Relaxed structures from a DFT study of an As vacancy near the interface of HfO2 on GaAs(110)

They can include metastable forms and reference structures, such as a clean host or a free molecule. Learned potentials proposed many of the starting structures, and made any amorphous part.

A periodic cell (As47Ga48H4Hf39O78, net moment 1 μB), relaxed in r2SCAN:
216
Lattice="11.3358 0 0 0 12.0234 0 -0.0142 0.5917 27.5038" pbc="T T T"
As 7.044 0.13 0.009
Ga 8.199 2.294 0.115
As 1.232 0.122 0.312
As 6.879 4.393 0.293
Ga 2.81 2.065 0.438
As 1.307 4.06 0.436
Ga 8.687 10.386 0.502
Ga 8.492 6.178 0.635
Ga 2.641 10.166 0.575
As 1.272 8.097 0.729
As 7.325 8.335 0.661
Ga 2.611 6.048 0.805
Ga 5.811 0.212 2.193
As 9.805 2.199 2.205
Ga 0.005 0.247 2.417
As 4.276 2.148 2.422
Ga 5.637 4.211 2.424
As 4.29 10.259 2.382
Ga 11.298 4.11 2.467
As 4.287 6.243 2.526
Ga 5.689 8.261 2.517
As 9.942 6.166 2.571
As 9.938 10.276 2.593
Ga 11.244 8.231 2.716
As 7.102 0.202 4.343
Ga 8.525 2.216 4.325
Ga 2.884 2.185 4.442
As 1.448 4.19 4.426
As 7.066 4.184 4.423
Ga 2.836 10.262 4.409
As 1.4 0.231 4.458
Ga 2.821 6.237 4.522
Ga 8.472 6.184 4.521
As 7.092 8.219 4.512
As 1.399 8.262 4.623
Ga 8.498 10.233 4.576
Ga 5.468 0.22 6.109
As 9.905 2.213 6.363
Ga 0.021 4.196 6.428
Ga 11.3 0.204 6.484
As 4.247 2.241 6.497
Ga 5.702 4.224 6.464
As 4.257 6.211 6.505
As 9.932 6.214 6.485
Ga 5.692 8.201 6.513
As 4.239 10.198 6.465
Ga 11.243 8.296 6.617
As 9.758 10.314 6.673
Ga 8.41 2.075 8.356
As 1.468 4.174 8.403
As 1.392 0.184 8.502
Ga 2.862 2.139 8.532
As 7.101 4.188 8.457
Ga 2.848 6.193 8.524
Ga 8.515 6.206 8.48
As 1.429 8.202 8.528
As 7.093 8.232 8.505
Ga 2.826 10.225 8.507
Ga 8.163 10.475 8.731
Ga 6.095 11.926 10.031
As 9.956 2.197 10.316
As 4.446 1.96 10.381
Ga 5.629 4.112 10.424
Ga 0.063 4.186 10.382
As 4.255 6.147 10.535
As 9.933 6.169 10.469
Ga 0.016 8.161 10.53
Ga 5.625 8.171 10.462
As 4.27 10.209 10.459
As 9.941 10.189 10.509
Ga 0.002 12.209 10.561
As 7.306 12.166 12.192
Ga 8.508 2.264 12.253
As 1.583 4.103 12.307
As 7.035 4.178 12.429
Ga 8.385 6.205 12.377
Ga 3.024 2.046 12.49
As 1.459 8.106 12.548
As 7.035 8.226 12.462
Ga 8.597 10.125 12.543
Ga 2.774 10.191 12.475
As 1.402 12.211 12.617
Ga 2.966 6.112 12.653
Ga 5.677 12.076 13.902
Ga 0.041 4.443 14.136
As 10.04 2.31 14.195
As 9.714 6.198 14.4
Ga 11.2 8.174 14.414
As 4.163 10.21 14.412
As 4.359 2.044 14.542
Ga 5.704 4.149 14.513
Ga 5.662 8.229 14.512
Ga 11.167 12.215 14.617
As 9.837 10.179 14.7
As 4.303 6.17 14.759
H 9.013 2.365 15.308
O 1.183 5.03 15.427
O 6.519 11.677 15.566
H 6.598 8.461 15.742
O 7.034 4.127 15.95
O 0.422 8.006 16.319
O 0.098 0.728 16.512
Hf 4.376 11.941 16.596
Hf 8.344 5.616 16.728
Hf 1.577 6.249 16.817
O 8.678 7.894 17.205
O 9.075 3.822 17.307
Hf 10.256 9.069 17.321
O 5.87 1.2 17.441
O 6.544 6.303 17.43
Hf 7.242 11.613 17.361
O 3.097 1.202 17.465
O 2.742 10.763 17.47
Hf 10.402 2.334 17.637
Hf 6.935 2.873 17.612
O 3.246 7.499 17.626
O 8.545 1.312 17.692
O 2.899 4.926 17.721
O 5.103 3.786 17.849
O 5.383 10.521 17.755
O 8.984 10.656 17.815
O 0.243 5.535 18.043
Hf 4.647 5.953 18.001
Hf 1.309 12.2 18.057
O 1.093 2.476 18.206
Hf 3.219 3.03 18.386
Hf 3.715 9.308 18.465
O 8.727 5.956 18.741
O 0.081 10.428 18.666
Hf 7.435 7.579 18.921
O 10.82 0.946 19.133
O 10.639 7.946 19.055
O 5.289 7.771 19.226
O 7.25 11.805 19.48
Hf 10.558 5.938 19.637
Hf 9.324 11.711 19.591
O 7.165 3.232 19.655
O 10.428 3.475 19.677
O 2.162 9.08 19.858
O 7.697 9.285 19.885
O 1.94 0.682 19.987
O 4.353 2.15 20.043
O 4.923 5.239 19.979
O 2.262 3.756 20.059
O 4.212 10.38 20.209
Hf 0.726 2.419 20.437
Hf 0.169 9.168 20.366
Hf 6.286 10.494 20.641
O 7.258 6.83 20.822
Hf 8.785 3.405 20.927
O 8.933 1.264 20.973
Hf 5.538 3.465 20.965
O 0.676 6.394 21.044
O 10.133 10.614 21.079
Hf 3.497 0.599 21.243
O 9.417 5.295 21.231
Hf 5.267 6.81 21.253
O 3.294 7.075 21.45
Hf 2.27 5.174 21.56
O 5.429 12.114 21.617
O 10.048 8.047 21.685
Hf 3.128 9.173 21.734
O 5.293 8.839 21.877
O 0.166 1.289 22.089
O 0.893 3.707 22.118
O 7.223 4.346 22.118
O 4.112 4.286 22.247
O 1.144 8.93 22.231
O 7.541 10.868 22.34
O 2.895 1.874 22.588
Hf 8.186 6.271 22.576
O 3.061 11.067 22.57
O 5.938 2.324 22.712
Hf 9.199 9.586 22.735
Hf 9.667 0.902 22.862
O 9.325 2.998 22.856
Hf 0.204 7.259 23.064
O 5.873 6.513 23.179
O 7.745 8.277 23.335
O 1.782 5.902 23.385
Hf 6.263 12.279 23.408
O 9.997 6.062 23.622
Hf 0.943 2.429 23.749
O 10.035 11.15 23.801
Hf 5.806 8.657 23.912
O 3.532 8.827 23.945
Hf 4.225 3.052 23.961
Hf 7.598 3.191 24.006
O 7.914 1.145 24.056
O 10.253 8.61 24.185
O 5.541 10.61 24.308
O 4.592 0.966 24.494
O 7.815 5.333 24.481
O 10.71 1.459 24.618
Hf 3.414 11.396 24.559
O 1.717 12.45 24.676
O 2.426 3.226 24.839
O 4.006 5.056 24.793
O 0.182 4.232 24.9
O 5.921 3.541 25.018
Hf 5.821 5.694 25.193
O 0.879 7.287 25.174
Hf 2.031 5.264 25.292
O 0.952 9.885 25.339
Hf 9.815 5.1 25.384
Hf 11.297 11.684 25.403
O 5.691 7.631 25.565
Hf 2.548 8.551 25.666
O 8.81 3.387 25.798
Hf 10.723 8.589 26.09
O 3.41 10.328 26.318
O 3.107 6.787 26.433
O 9.728 6.798 26.573
O 10 10.445 26.615
H 3.865 2.631 26.801
H 6.407 8.902 26.971

A periodic cell (As47Ga48H4Hf39O78, charge -2, net moment 1 μB), relaxed in r2SCAN:
216
Lattice="11.3358 0 0 0 12.0234 0 -0.0142 0.5917 27.5038" pbc="T T T"
As 7.026 0.131 0.05
Ga 8.198 2.286 0.142
As 1.218 0.116 0.318
As 6.865 4.383 0.295
As 1.281 4.053 0.44
Ga 2.806 2.06 0.46
Ga 8.674 10.388 0.512
Ga 8.467 6.178 0.638
Ga 2.642 10.168 0.591
As 1.259 8.096 0.723
As 7.305 8.337 0.67
Ga 2.593 6.04 0.816
As 9.775 2.182 2.249
Ga 5.832 0.2 2.287
Ga 11.325 0.237 2.435
As 4.26 2.127 2.446
Ga 5.628 4.182 2.447
As 4.276 10.255 2.404
Ga 11.271 4.096 2.492
As 4.28 6.217 2.529
Ga 5.667 8.252 2.543
As 9.905 6.148 2.575
As 9.921 10.263 2.595
Ga 11.214 8.206 2.72
Ga 8.473 2.145 4.391
As 1.42 4.167 4.444
Ga 2.818 10.24 4.444
As 1.386 0.222 4.465
As 6.996 0.181 4.489
Ga 2.878 2.171 4.487
As 7.043 4.15 4.455
Ga 2.823 6.194 4.539
Ga 8.432 6.161 4.541
As 7.069 8.209 4.535
As 1.413 8.211 4.581
Ga 8.451 10.251 4.568
As 9.874 2.197 6.432
Ga 11.314 0.206 6.518
As 4.212 2.175 6.513
Ga 5.655 4.153 6.504
Ga 11.327 4.175 6.451
As 4.259 6.184 6.526
As 9.896 6.19 6.499
Ga 5.637 8.224 6.533
As 4.167 10.189 6.469
Ga 11.299 8.208 6.578
As 9.876 10.225 6.567
Ga 5.602 12.164 6.609
As 1.439 4.194 8.425
Ga 7.133 0.206 8.539
Ga 8.486 2.203 8.525
As 7.066 4.212 8.504
Ga 8.468 6.199 8.503
As 1.412 8.179 8.539
As 7.051 8.202 8.537
As 1.408 12.204 8.514
Ga 2.855 2.174 8.568
Ga 2.845 6.191 8.551
Ga 2.837 10.185 8.569
Ga 8.496 10.17 8.643
As 4.389 1.985 10.435
As 10.013 2.253 10.436
Ga 0.084 4.223 10.436
Ga 5.551 4.121 10.466
As 9.911 6.178 10.487
Ga 5.551 8.316 10.503
As 4.315 10.416 10.46
As 4.258 6.218 10.565
Ga 0.059 8.115 10.577
As 10.026 10.142 10.572
Ga 0.02 12.22 10.56
As 7.176 12.155 11.886
Ga 8.433 2.169 12.29
As 1.565 4.147 12.372
As 7.03 4.168 12.434
Ga 8.346 6.211 12.38
Ga 2.81 10.185 12.382
Ga 2.996 2.09 12.473
As 7.023 8.254 12.47
Ga 8.523 10.215 12.511
As 1.478 8.11 12.598
As 1.417 12.208 12.624
Ga 2.975 6.131 12.688
Ga 5.739 12.07 13.796
As 10.009 2.3 14.228
Ga 11.327 4.452 14.162
As 9.679 6.22 14.413
Ga 11.178 8.187 14.406
As 4.159 10.243 14.38
As 4.385 2.024 14.512
Ga 5.703 4.143 14.504
Ga 5.661 8.271 14.525
Ga 11.178 12.212 14.584
As 9.819 10.195 14.693
As 4.327 6.18 14.8
H 9.027 2.303 15.387
O 1.131 5.014 15.476
O 6.56 11.707 15.512
H 6.579 8.502 15.774
O 7.039 4.128 15.964
O 0.416 8.009 16.326
O 0.105 0.727 16.512
Hf 4.376 11.975 16.525
Hf 8.343 5.609 16.724
Hf 1.574 6.264 16.815
O 8.676 7.914 17.213
O 9.084 3.826 17.318
Hf 10.252 9.091 17.298
Hf 7.225 11.604 17.319
O 5.882 1.203 17.414
O 6.552 6.31 17.436
O 2.738 10.781 17.445
O 3.104 1.217 17.453
Hf 10.407 2.326 17.599
Hf 6.939 2.874 17.61
O 3.248 7.52 17.63
O 8.555 1.308 17.715
O 2.903 4.936 17.721
O 5.383 10.534 17.702
O 8.969 10.661 17.816
O 5.109 3.788 17.854
Hf 4.646 5.971 17.977
Hf 1.317 12.211 18.043
O 0.275 5.565 18.086
O 1.094 2.492 18.199
Hf 3.224 3.041 18.377
Hf 3.722 9.341 18.435
O 8.735 5.968 18.741
O 0.08 10.448 18.651
Hf 7.443 7.588 18.912
O 10.825 0.966 19.127
O 10.639 7.969 19.057
O 5.294 7.781 19.22
O 7.234 11.811 19.466
Hf 10.556 5.965 19.648
Hf 9.309 11.742 19.562
O 7.164 3.243 19.658
O 10.434 3.498 19.691
O 2.161 9.111 19.847
O 7.694 9.287 19.899
O 1.943 0.692 19.98
O 4.36 2.156 20.043
O 4.919 5.248 19.979
O 2.269 3.76 20.059
O 4.225 10.394 20.185
Hf 0.723 2.433 20.421
Hf 0.164 9.201 20.351
Hf 6.291 10.508 20.637
O 7.259 6.834 20.82
Hf 8.788 3.418 20.922
O 8.921 1.279 20.965
Hf 5.538 3.479 20.963
O 0.674 6.394 21.062
O 10.118 10.638 21.062
Hf 3.498 0.61 21.235
O 9.41 5.31 21.239
Hf 5.267 6.828 21.234
O 3.29 7.084 21.444
Hf 2.273 5.178 21.561
O 5.424 12.116 21.625
O 10.05 8.061 21.676
Hf 3.123 9.182 21.715
O 5.282 8.852 21.873
O 0.161 1.296 22.076
O 0.896 3.711 22.115
O 7.221 4.351 22.122
O 1.141 8.939 22.219
O 4.108 4.284 22.253
O 7.544 10.885 22.339
O 2.892 1.876 22.586
Hf 8.175 6.277 22.578
O 3.057 11.07 22.555
O 5.934 2.327 22.711
Hf 9.196 9.594 22.724
Hf 9.664 0.902 22.847
O 9.325 3.001 22.852
Hf 0.202 7.266 23.059
O 5.866 6.52 23.168
O 7.736 8.29 23.33
O 1.787 5.908 23.388
Hf 6.26 12.284 23.412
O 9.991 6.074 23.625
Hf 0.94 2.43 23.739
O 10.035 11.155 23.79
Hf 5.792 8.655 23.908
O 3.521 8.844 23.948
Hf 4.223 3.049 23.963
Hf 7.604 3.193 24.01
O 7.916 1.149 24.052
O 10.248 8.619 24.176
O 5.541 10.609 24.305
O 4.583 0.96 24.492
O 7.81 5.339 24.483
O 10.708 1.46 24.606
Hf 3.407 11.384 24.552
O 1.715 12.446 24.665
O 2.42 3.226 24.832
O 4.005 5.051 24.802
O 0.176 4.236 24.89
O 5.921 3.538 25.014
Hf 5.819 5.689 25.201
O 0.87 7.29 25.168
Hf 2.026 5.263 25.297
O 0.945 9.889 25.331
Hf 9.813 5.105 25.387
Hf 11.294 11.687 25.404
O 5.681 7.628 25.56
Hf 2.535 8.552 25.676
O 8.809 3.391 25.795
Hf 10.711 8.593 26.087
O 3.402 10.33 26.315
O 3.094 6.783 26.433
O 9.715 6.806 26.568
O 9.989 10.447 26.602
H 3.843 2.638 26.803
H 6.387 8.917 26.98

A periodic cell (As47Ga48H4Hf39O78, charge -3), relaxed in r2SCAN:
216
Lattice="11.3358 0 0 0 12.0234 0 -0.0142 0.5917 27.5038" pbc="T T T"
As 7.032 0.133 0.026
Ga 8.21 2.285 0.147
As 1.22 0.115 0.316
As 6.87 4.381 0.292
As 1.279 4.058 0.432
Ga 2.808 2.063 0.46
Ga 8.677 10.393 0.513
Ga 8.464 6.184 0.635
Ga 2.647 10.169 0.594
As 1.263 8.096 0.719
As 7.304 8.344 0.668
Ga 2.598 6.04 0.816
As 9.78 2.186 2.242
Ga 5.839 0.201 2.269
Ga 11.327 0.237 2.438
As 4.258 2.126 2.444
Ga 5.629 4.179 2.449
As 4.277 10.259 2.404
Ga 11.267 4.107 2.491
As 4.284 6.217 2.526
Ga 5.667 8.257 2.547
As 9.896 6.155 2.573
As 9.918 10.266 2.596
Ga 11.213 8.209 2.721
Ga 8.474 2.145 4.388
As 1.415 4.175 4.434
As 1.383 0.223 4.465
As 6.995 0.182 4.459
Ga 2.867 2.18 4.489
As 7.041 4.149 4.455
Ga 2.825 6.197 4.54
Ga 8.426 6.165 4.548
As 7.063 8.212 4.54
Ga 2.817 10.241 4.455
As 1.415 8.21 4.575
Ga 8.453 10.252 4.582
As 9.876 2.197 6.423
Ga 11.317 4.179 6.447
Ga 11.301 0.193 6.524
As 4.191 2.183 6.508
Ga 5.645 4.152 6.51
As 4.255 6.187 6.528
As 9.889 6.188 6.501
As 4.175 10.208 6.469
Ga 5.61 0.181 6.587
Ga 5.631 8.234 6.55
Ga 11.293 8.211 6.574
As 9.87 10.209 6.582
As 1.421 4.186 8.425
Ga 7.202 12.185 8.416
Ga 8.45 2.196 8.502
As 7.056 4.204 8.508
Ga 8.442 6.19 8.506
As 1.412 8.177 8.536
As 7.051 8.18 8.546
As 1.403 12.204 8.515
Ga 2.848 2.187 8.593
Ga 2.829 6.186 8.555
Ga 2.835 10.189 8.571
Ga 8.462 10.179 8.687
As 4.405 1.939 10.431
As 9.989 2.232 10.425
Ga 0.056 4.208 10.434
Ga 5.514 4.097 10.463
As 9.903 6.167 10.487
Ga 5.531 8.303 10.502
As 4.316 10.405 10.466
As 4.252 6.201 10.57
Ga 0.06 8.109 10.583
As 10.029 10.109 10.594
Ga -0.001 12.201 10.555
As 7.173 12.133 11.91
Ga 8.424 2.148 12.295
Ga 2.995 2.091 12.44
As 1.543 4.13 12.377
As 7.021 4.151 12.429
Ga 8.334 6.199 12.375
Ga 2.806 10.174 12.379
As 7.014 8.24 12.473
Ga 8.516 10.207 12.524
As 1.483 8.094 12.61
As 1.417 12.202 12.613
Ga 2.961 6.114 12.687
Ga 5.737 12.058 13.802
As 10.009 2.286 14.244
Ga 11.315 4.444 14.168
As 9.671 6.215 14.417
Ga 11.179 8.178 14.407
As 4.148 10.231 14.389
As 4.371 2.012 14.512
Ga 5.702 4.124 14.5
Ga 5.656 8.259 14.526
Ga 11.19 12.197 14.569
As 9.826 10.184 14.712
As 4.324 6.161 14.809
H 9.014 2.266 15.393
O 1.118 4.992 15.492
O 6.545 11.692 15.532
H 6.564 8.491 15.785
O 7.046 4.115 15.969
O 0.425 7.993 16.337
O 0.12 0.711 16.514
Hf 4.388 11.967 16.517
Hf 8.351 5.592 16.719
Hf 1.585 6.255 16.809
O 8.683 7.916 17.217
O 9.1 3.816 17.318
Hf 10.262 9.088 17.292
Hf 7.229 11.592 17.33
O 5.895 1.196 17.424
O 6.564 6.302 17.439
O 2.746 10.772 17.448
O 3.118 1.206 17.462
Hf 10.423 2.31 17.573
Hf 6.951 2.865 17.613
O 3.259 7.515 17.632
O 8.569 1.297 17.723
O 2.916 4.927 17.721
O 5.393 10.525 17.72
O 8.975 10.653 17.829
O 5.121 3.78 17.861
Hf 4.655 5.967 17.968
Hf 1.331 12.205 18.043
O 0.304 5.566 18.104
O 1.105 2.491 18.195
Hf 3.237 3.035 18.376
Hf 3.732 9.335 18.436
O 8.748 5.96 18.738
O 0.089 10.448 18.654
Hf 7.456 7.581 18.907
O 10.838 0.97 19.124
O 10.645 7.967 19.062
O 5.304 7.775 19.22
O 7.245 11.81 19.476
Hf 9.322 11.747 19.558
O 7.175 3.241 19.661
O 10.447 3.507 19.701
Hf 10.567 5.961 19.65
O 2.168 9.105 19.849
O 7.693 9.278 19.902
O 1.951 0.689 19.983
O 4.371 2.151 20.049
O 4.926 5.243 19.981
O 2.282 3.756 20.059
O 4.228 10.39 20.19
Hf 0.17 9.2 20.35
Hf 0.731 2.434 20.414
Hf 6.298 10.505 20.637
O 7.269 6.828 20.819
Hf 8.8 3.419 20.921
O 8.932 1.281 20.964
Hf 5.548 3.477 20.964
O 0.682 6.392 21.069
O 10.123 10.64 21.062
Hf 3.504 0.607 21.237
O 9.417 5.313 21.245
Hf 5.277 6.827 21.228
O 3.299 7.081 21.444
Hf 2.283 5.176 21.561
O 5.428 12.11 21.63
O 10.057 8.062 21.678
Hf 3.13 9.179 21.715
O 5.289 8.849 21.874
O 0.171 1.296 22.073
O 0.907 3.711 22.114
O 7.23 4.347 22.125
O 1.147 8.938 22.22
O 4.115 4.279 22.256
O 7.55 10.882 22.341
O 2.9 1.872 22.589
Hf 8.181 6.277 22.58
O 3.061 11.067 22.556
O 5.941 2.322 22.711
Hf 9.203 9.594 22.724
Hf 9.675 0.901 22.844
O 9.337 3 22.851
Hf 0.21 7.265 23.06
O 5.875 6.518 23.165
O 7.742 8.289 23.331
O 1.798 5.907 23.389
Hf 6.269 12.281 23.414
O 9.998 6.075 23.628
Hf 0.949 2.429 23.736
O 10.042 11.155 23.788
Hf 5.797 8.65 23.908
O 3.528 8.84 23.95
O 7.926 1.147 24.047
Hf 4.232 3.046 23.964
Hf 7.618 3.191 24.011
O 10.256 8.619 24.176
O 5.548 10.605 24.305
O 4.591 0.957 24.493
O 7.818 5.339 24.485
O 10.717 1.458 24.604
Hf 3.413 11.38 24.552
O 1.723 12.446 24.664
O 2.427 3.225 24.829
O 4.015 5.046 24.805
O 0.185 4.234 24.884
O 5.933 3.534 25.012
Hf 5.83 5.685 25.205
O 0.876 7.289 25.167
Hf 2.035 5.261 25.297
O 0.952 9.89 25.325
Hf 9.824 5.105 25.39
Hf 11.302 11.687 25.406
O 5.69 7.623 25.559
Hf 2.539 8.551 25.679
O 8.821 3.391 25.789
Hf 10.716 8.594 26.089
O 3.409 10.329 26.313
O 3.101 6.783 26.429
O 9.719 6.81 26.565
O 9.997 10.447 26.598
H 3.839 2.643 26.796
H 6.383 8.935 26.98

A periodic cell (As47Ga48H4Hf39O78, charge +3), relaxed in HSE06:
216
Lattice="11.3358 0 0 0 12.0234 0 -0.0142 0.5917 27.5038" pbc="T T T"
Ga 8.186 2.271 0.063
As 1.248 0.104 0.302
As 6.897 4.371 0.278
Ga 2.825 2.035 0.417
As 1.339 4.025 0.442
Ga 8.696 10.359 0.45
Ga 8.51 6.152 0.612
As 7.34 8.305 0.632
Ga 2.643 10.145 0.55
As 1.288 8.075 0.727
Ga 2.619 6.026 0.784
Ga 5.829 0.184 2.134
As 9.815 2.173 2.171
Ga 0.013 0.232 2.382
As 4.307 2.119 2.404
Ga 11.311 4.08 2.43
Ga 5.653 4.179 2.372
As 4.311 10.238 2.352
As 9.969 6.136 2.547
As 4.323 6.211 2.485
Ga 5.698 8.236 2.455
As 9.96 10.253 2.546
Ga 11.251 8.202 2.681
Ga 8.509 2.204 4.243
As 7.124 0.173 4.304
As 1.44 0.213 4.416
Ga 2.913 2.174 4.403
As 1.482 4.17 4.384
As 7.085 4.172 4.383
Ga 2.861 10.232 4.353
Ga 2.883 6.196 4.461
Ga 8.504 6.155 4.473
As 1.474 8.206 4.543
As 7.114 8.178 4.455
Ga 8.488 10.184 4.468
Ga 5.403 0.193 5.955
As 9.974 2.18 6.264
Ga 0.082 4.211 6.374
Ga 5.722 4.203 6.388
Ga 5.717 8.188 6.421
As 4.251 10.169 6.435
Ga 0.076 0.194 6.453
As 4.269 2.226 6.486
As 4.295 6.193 6.478
As 9.949 6.187 6.454
Ga 0.054 8.18 6.521
As 9.963 10.224 6.45
Ga 8.865 2.637 8.332
As 1.479 4.202 8.38
Ga 2.825 10.216 8.444
As 1.424 0.183 8.494
Ga 2.83 2.167 8.472
As 7.061 4.215 8.451
Ga 2.904 6.195 8.492
Ga 8.562 6.196 8.467
As 1.467 8.177 8.515
As 7.072 8.194 8.479
Ga 8.891 9.761 8.541
As 10.031 2.21 10.379
Ga 0.129 4.232 10.394
As 4.207 2.213 10.489
Ga 5.657 4.201 10.5
As 4.266 6.208 10.527
As 9.958 6.175 10.466
Ga 5.673 8.213 10.51
As 4.143 10.14 10.492
Ga 0.131 8.105 10.571
As 10.075 10.148 10.591
Ga 0.089 12.21 10.56
Ga 5.384 12.171 10.754
As 7.344 12.184 12.122
Ga 8.495 2.328 12.261
As 1.548 4.187 12.362
Ga 8.417 6.214 12.381
As 7.034 4.217 12.472
As 7.039 8.213 12.482
Ga 8.577 10.081 12.547
As 1.472 8.095 12.619
Ga 2.7 10.203 12.579
Ga 2.891 2.142 12.652
Ga 3.007 6.145 12.69
As 1.353 12.242 12.68
Ga 5.736 12.109 13.942
As 10.009 2.365 14.189
Ga -0.002 4.524 14.177
As 9.674 6.25 14.422
As 4.212 10.25 14.402
Ga 5.657 8.243 14.544
Ga 11.172 8.198 14.456
As 4.394 2.054 14.552
Ga 5.697 4.176 14.581
As 9.788 10.202 14.68
Ga 11.08 12.256 14.68
As 4.31 6.193 14.764
H 8.953 2.467 15.266
O 1.186 5.103 15.415
O 6.558 11.703 15.561
H 6.648 8.474 15.724
O 7.018 4.133 15.967
O 0.391 8.046 16.318
O 0.062 0.754 16.515
Hf 4.353 11.958 16.641
Hf 8.319 5.641 16.77
Hf 1.555 6.271 16.859
O 8.654 7.887 17.217
O 9.037 3.829 17.324
O 3.059 1.224 17.449
O 5.845 1.199 17.448
O 6.517 6.308 17.441
Hf 10.229 9.068 17.37
Hf 7.231 11.622 17.384
O 2.733 10.784 17.483
Hf 6.914 2.874 17.639
O 3.227 7.501 17.631
O 8.517 1.326 17.701
Hf 10.372 2.361 17.696
O 2.879 4.936 17.717
O 5.364 10.528 17.739
O 8.973 10.667 17.808
O 5.078 3.795 17.856
O 0.196 5.551 18.037
Hf 4.629 5.949 18.04
Hf 1.283 12.217 18.072
O 1.067 2.474 18.217
Hf 3.192 3.038 18.399
Hf 3.694 9.312 18.482
O 0.057 10.434 18.677
O 8.702 5.968 18.761
Hf 7.405 7.585 18.947
O 10.805 0.944 19.144
O 10.629 7.954 19.066
O 5.265 7.765 19.237
O 7.241 11.797 19.484
Hf 9.31 11.712 19.612
O 7.143 3.227 19.668
O 10.408 3.468 19.682
Hf 10.538 5.944 19.658
O 2.15 9.094 19.866
O 7.68 9.291 19.881
O 1.932 0.695 19.986
O 4.328 2.157 20.044
O 4.902 5.24 19.994
O 2.234 3.765 20.058
O 4.212 10.371 20.211
Hf 0.159 9.177 20.387
Hf 0.714 2.419 20.456
Hf 6.274 10.492 20.662
O 7.234 6.833 20.836
Hf 8.763 3.403 20.94
O 8.927 1.261 20.984
Hf 5.515 3.461 20.978
O 0.662 6.382 21.048
O 10.117 10.612 21.088
Hf 3.488 0.601 21.249
O 9.393 5.293 21.233
Hf 5.246 6.811 21.27
O 3.279 7.076 21.455
Hf 2.261 5.167 21.571
O 5.42 12.12 21.616
O 10.051 8.056 21.683
Hf 3.118 9.172 21.743
O 5.28 8.835 21.887
O 0.155 1.291 22.099
O 0.897 3.695 22.13
O 7.204 4.339 22.118
O 1.137 8.926 22.235
O 4.099 4.28 22.252
O 7.521 10.855 22.35
O 2.887 1.87 22.601
Hf 8.165 6.266 22.585
O 3.056 11.069 22.566
O 5.922 2.324 22.724
Hf 9.188 9.583 22.741
Hf 9.657 0.91 22.879
O 9.302 2.998 22.864
Hf 0.19 7.253 23.057
O 5.865 6.516 23.189
O 7.739 8.27 23.338
O 1.768 5.904 23.386
Hf 6.252 12.277 23.411
O 9.978 6.065 23.619
Hf 0.951 2.409 23.756
O 10.023 11.149 23.802
Hf 5.806 8.662 23.916
O 3.527 8.846 23.946
Hf 4.213 3.041 23.971
Hf 7.571 3.187 24.002
O 7.899 1.145 24.058
O 10.245 8.604 24.183
O 5.532 10.611 24.314
O 4.586 0.957 24.496
O 7.801 5.319 24.48
O 10.713 1.449 24.623
Hf 3.417 11.382 24.555
O 1.712 12.429 24.682
O 3.991 5.049 24.783
O 2.419 3.217 24.858
O 0.178 4.234 24.91
O 5.906 3.547 25.027
Hf 5.799 5.693 25.177
O 0.874 7.281 25.176
Hf 2.02 5.254 25.279
Hf 9.805 5.09 25.364
O 0.949 9.865 25.352
Hf 11.294 11.666 25.386
O 5.681 7.63 25.565
Hf 2.547 8.538 25.655
O 8.803 3.376 25.794
Hf 10.73 8.568 26.073
O 3.405 10.311 26.318
O 3.098 6.772 26.429
O 9.735 6.772 26.575
O 10.003 10.428 26.608
H 3.908 2.595 26.808
H 6.425 8.829 26.94
As 7.038 0.691 27.479
